DFT results

HSE06//r2SCAN+rVV10 predicts that the reaction H(g) → H(surface) on (101̄0) face of beta-Si₃N₄, initially pristine, after hydrogen adsorption to a coverage of 1.5 atoms per nm² (surface unit cell of 1.32 nm²) (remark: not checked against measurements) has a mean reaction energy (from zero up to this coverage) of -3.92 eV.
rev-vdW-DF2//r2SCAN+rVV10 predicts that the reaction HCl(g) → HCl(surface, split or whole) on HCl-covered Ge(110):H (one H atop each top-layer Ge atom, 2.9 adsorbed HCl per nm²) (surface unit cell of 1.36 nm²) (remark: r2SCAN+rVV10 missed its lab check on metals; a rebuilt layer, which a real surface needn't reach) has a mean reaction energy (from zero up to this coverage) of -0.25 eV and a mean reaction energy (from 2.2 per nm² up to this coverage) of -0.05 eV.
RPBE//r2SCAN+rVV10 gives the reaction H(surface) + HCl(g) → Cl(surface) + H2(g) on diamond(111), with one H on each top C atom, after replacing 9.1 H per nm² by Cl (surface unit cell of 0.88 nm²) (remark: r2SCAN+rVV10 missed its lab check on metals) a mean reaction energy (from zero up to this coverage) of 1.72 eV and a mean reaction energy (from 4.6 per nm² up to this coverage) of 2.40 eV.
RPBE//r2SCAN+rVV10 gives the reaction H(surface) + 1/2 Cl2(g) → Cl(surface) + 1/2 H2(g) on H-passivated 4H-SiC(0001), one H per surface Si, after H→Cl exchange of 6.1 atoms per nm² (surface unit cell of 0.98 nm²) (remark: r2SCAN+rVV10 missed its lab check on metals; on the hexagonally stacked one of this polytype's two terraces) a mean reaction energy (from zero up to this coverage) of -1.36 eV.
rev-vdW-DF2//r2SCAN+rVV10 predicts that the reaction HBr(g) → Br(surface) + 1/2 H2(g) on Ag(111) + 6.9 Br/nm² (adsorbed on the bare surface) (surface unit cell of 0.86 nm²) (remark: r2SCAN+rVV10 missed its lab check; a rebuilt layer, which a real surface needn't reach) has a mean reaction energy (from zero up to this coverage) of -0.93 eV.
rev-vdW-DF2//r2SCAN+rVV10 gives the reaction OH(surface) + 1/2 F2(g) → F(surface) + 1/2 O2(g) + 1/2 H2(g) on α-quartz SiO2(10-10) with 7.6 vicinal silanols per nm², after replacing 7.6 OH per nm² by F (1.31 nm² cell) (remark: not checked against measurements) a mean reaction energy (from zero up to this coverage) of -0.48 eV.
RPBE//r2SCAN+rVV10 gives the reaction OH(surface) + HBr(g) → Br(surface) + H2O(g) on partially Br-exchanged GaN(101̄0) (6.1 OH per nm² replaced by Br), originally with one OH on each top Ga and one H on each top N (surface unit cell of 0.99 nm²) (remark: not checked against measurements) a mean reaction energy (from zero up to this coverage) of -0.25 eV and a mean reaction energy (from 4.1 per nm² up to this coverage) of 0.02 eV.
r2SCAN+rVV10 predicts that the reaction O(g) → O(surface) on initially bare Ir(111), after adsorbing 7.9 O per nm² (0.76 nm² cell) (remark: this method missed its lab check) has a mean reaction energy (from zero up to this coverage) of -4.63 eV.
rev-vdW-DF2//r2SCAN+rVV10 gives the reaction 1/2 S2(g) → S(surface) on Rh(111) + 4.0 S/nm² (adsorbed on the bare surface) (surface unit cell of 0.75 nm²) (remark: r2SCAN+rVV10 missed its lab check; r2SCAN+rVV10's magnetism here may be an artefact) a mean reaction energy (from zero up to this coverage) of -3.08 eV and a mean reaction energy (from 1.3 per nm² up to this coverage) of -3.05 eV.